clean Ge(100)-p(2×2) surface with asymmetric dimers, surface Ge atom (bonded to 3 Ge, and to In of the adsorbate; 0.2 Å below the adsorbate-free surface's top heavy atom; one of 2 alike) beside the adsorbed product of the step InMe3 → InMe2* + Me*, coverage 0.78 per nm²
functional: r2SCAN on r2SCAN+rVV10 geometries
remark: the product may have lower forms
ground-state partial charge on Ge from Bader analysis: -0.17 e
q_Bader(Ge) with the core hole (hole charge included): -0.45 e
max–min spread in initial-state Ge 3d5/2 chemical shifts among like atoms: 0.11 eV